With PBEsol+DMFT, we obtain for Hf3Zr3CoBi2 [P-62m] (-0.5% biaxial strain in the (0001) plane) a max. long-lived d moment (PM state) of 0.140 μ_B, a maximum equal-time d-shell moment of 1.452 μ_B and an effective mass enhancement of 1.056.
Calculations on cubic CdNi$_7$ [Fm$\bar{3}$m, no. 225] (at the lattice parameters of Ni$_7$Zn) with PBEsol+DMFT yield a max. long-lived d moment (PM state) of 0.242 μ_B, a maximum equal-time d-shell moment of 1.023 μ_B and an effective mass enhancement of 2.066.
Calculations on cubic Co$_4$FeZr [F$\bar{4}$3m, no. 216] with PBEsol+DMFT yield a max. long-lived d moment (PM state) of 2.569 μ_B and a maximum equal-time d-shell moment of 2.773 μ_B.
Calculations on RuCo6Ni2 [Immm] with PBEsol+DMFT yield a max. long-lived d moment (PM state) of 0.924 μ_B, a maximum equal-time d-shell moment of 1.669 μ_B and an effective mass enhancement of 2.240.
With PBEsol+DMFT, we obtain for tetragonal CoFeGa$_2$Mo$_2$V$_2$ [P$\bar{4}$m2, no. 115] a max. long-lived d moment (PM state) of 1.088 μ_B, a maximum equal-time d-shell moment of 2.081 μ_B and an effective mass enhancement of 1.786.
With PBEsol+DMFT, we obtain for YMnFeSi2 [F222] (F222 order) a max. long-lived d moment (PM state) of 1.920 μ_B and a maximum equal-time d-shell moment of 2.564 μ_B.
With PBEsol+DMFT, we obtain for trigonal FeMgSe [P$\bar{3}$m1, no. 164] a max. long-lived d moment (PM state) of 2.252 μ_B and a maximum equal-time d-shell moment of 2.561 μ_B.
With PBEsol+DMFT, we obtain for tetragonal Al$_2$F$_5$Pd [P4/mmm, no. 123] a max. long-lived d moment (PM state) of 1.673 μ_B and a maximum equal-time d-shell moment of 1.751 μ_B.
With PBEsol+DMFT, we obtain for monoclinic Pt$_2$Se$_8$TiV [P2/m, no. 10] (at the lattice parameters of ZrVPt$_2$Se$_8$) a max. long-lived d moment (PM state) of 1.358 μ_B, a maximum equal-time d-shell moment of 2.131 μ_B and an effective mass enhancement of 2.323.
Calculations on monoclinic FeMnNi$_2$Pt$_2$ [P2, no. 3] with PBEsol+DMFT yield a max. long-lived d moment (PM state) of 3.438 μ_B and a maximum equal-time d-shell moment of 3.629 μ_B.
With PBEsol+DMFT, we obtain for orthorhombic Mg$_3$MnO$_4$ [Pmmm, no. 47] (under biaxial strain of -1.6% in the (010) plane) a max. long-lived d moment (PM state) of 4.822 μ_B and a maximum equal-time d-shell moment of 4.840 μ_B.
Calculations on rhombohedral Cr$_2$ILiO$_6$ [R3, no. 146] with PBEsol+DMFT yield a max. long-lived d moment (PM state) of 2.909 μ_B and a maximum equal-time d-shell moment of 3.046 μ_B.
With PBEsol+DMFT, we obtain for pyrochlore O$_7$V$_2$Y$_2$ a max. long-lived d moment (PM state) of 0.978 μ_B and a maximum equal-time d-shell moment of 1.519 μ_B.
Calculations on Mn3GeN2 [P63/mmc] with PBEsol+DMFT yield a max. long-lived d moment (PM state) of 4.129 μ_B and a maximum equal-time d-shell moment of 4.247 μ_B.
Calculations on cubic CoNi$_2$Si [F$\bar{4}$3m, no. 216] with PBEsol+DMFT yield a max. long-lived d moment (PM state) of 0.350 μ_B, a maximum equal-time d-shell moment of 1.410 μ_B and an effective mass enhancement of 1.601.
Calculations on monoclinic Au$_3$CdMn [P2$_1$/m, no. 11] with PBEsol+DMFT yield a max. long-lived d moment (PM state) of 3.827 μ_B and a maximum equal-time d-shell moment of 3.908 μ_B.
With PBEsol+DMFT, we obtain for Ni8N [Fm-3m] (+1.5% uniaxial strain along [001]) a max. long-lived d moment (PM state) of 0.566 μ_B, a maximum equal-time d-shell moment of 1.060 μ_B and an effective mass enhancement of 2.415.
With PBEsol+DMFT, we obtain for rhombohedral CuLaO$_3$ (under biaxial strain of +1% in the (0001) plane) a max. long-lived d moment (PM state) of 0.113 μ_B, a maximum equal-time d-shell moment of 0.939 μ_B and an effective mass enhancement of 1.323.
With PBEsol+DMFT, we obtain for hexagonal Fe$_3$Ge$_2$Tl [P6/mmm, no. 191] (remark: not the ground state) a max. long-lived d moment (PM state) of 1.197 μ_B, a maximum equal-time d-shell moment of 2.000 μ_B and an effective mass enhancement of 3.030.
Calculations on tetragonal CaCrRh$_2$ [P4/mmm, no. 123] (under 9 GPa pressure) with PBEsol+DMFT yield a max. long-lived d moment (PM state) of 2.124 μ_B and a maximum equal-time d-shell moment of 2.793 μ_B.
With PBEsol+DMFT, we obtain for tetragonal GeTaV [I4/mmm, no. 139] a max. long-lived d moment (PM state) of 0.914 μ_B, a maximum equal-time d-shell moment of 2.124 μ_B and an effective mass enhancement of 1.831.
Calculations on Ru3Pt [I4/mmm] with PBEsol+DMFT yield a max. long-lived d moment (PM state) of 0.139 μ_B, a maximum equal-time d-shell moment of 1.592 μ_B and an effective mass enhancement of 1.208.
Calculations on orthorhombic CoPdSi$_2$Zr [F222, no. 22] with PBEsol+DMFT yield a max. long-lived d moment (PM state) of 0.350 μ_B, a maximum equal-time d-shell moment of 1.400 μ_B and an effective mass enhancement of 1.324.
With PBEsol+DMFT, we obtain for orthorhombic Co$_3$Pt$_5$ [Pmm2, no. 25] (at the lattice parameters of Co$_3$Ni$_5$) a max. long-lived d moment (PM state) of 0.653 μ_B, a maximum equal-time d-shell moment of 1.543 μ_B and an effective mass enhancement of 1.591.
Calculations on MoSn4S8Se2 [P3m1] with PBEsol+DMFT yield a max. long-lived d moment (PM state) of 0.587 μ_B, a maximum equal-time d-shell moment of 1.970 μ_B and an effective mass enhancement of 1.494.
Calculations on Mn3N2 [I4/mmm] (-1.5% uniaxial strain along [001]) with PBEsol+DMFT (remark: not the ground state) yield a max. long-lived d moment (PM state) of 3.616 μ_B and a maximum equal-time d-shell moment of 3.804 μ_B.
With PBEsol+DMFT, we obtain for Ni6ZnPb [P-6m2] a max. long-lived d moment (PM state) of 0.182 μ_B, a maximum equal-time d-shell moment of 0.988 μ_B and an effective mass enhancement of 1.878.
With PBEsol+DMFT, we obtain for HfZr2CoNi2Al3 [Amm2] (-1% biaxial strain in the (001) plane) a max. long-lived d moment (PM state) of 0.143 μ_B, a maximum equal-time d-shell moment of 1.355 μ_B and an effective mass enhancement of 1.124.
Calculations on 1T-Te$_2$V [P$\bar{3}$m1, no. 164] (under biaxial strain of +1.5% in the (0001) plane) with PBEsol+DMFT yield a max. long-lived d moment (PM state) of 1.037 μ_B, a maximum equal-time d-shell moment of 2.147 μ_B and an effective mass enhancement of 2.023.
With PBEsol+DMFT, we obtain for orthorhombic CoFe$_2$Ge$_8$Ni [Immm, no. 71] (under biaxial strain of -1.6% in the (010) plane) a max. long-lived d moment (PM state) of 0.434 μ_B, a maximum equal-time d-shell moment of 1.662 μ_B and an effective mass enhancement of 1.439.
With PBEsol+DMFT, we obtain for triclinic C$_{32}$H$_{22}$CuN$_8$O$_4$S$_4$ [P1, no. 1] (under 4 GPa pressure) a max. long-lived d moment (PM state) of 0.079 μ_B, a maximum equal-time d-shell moment of 0.376 μ_B and an effective mass enhancement of 1.032.
With PBEsol+DMFT, we obtain for cubic Ru [Pm$\bar{3}$n, no. 223] a max. long-lived d moment (PM state) of 0.221 μ_B, a maximum equal-time d-shell moment of 1.611 μ_B and an effective mass enhancement of 1.302.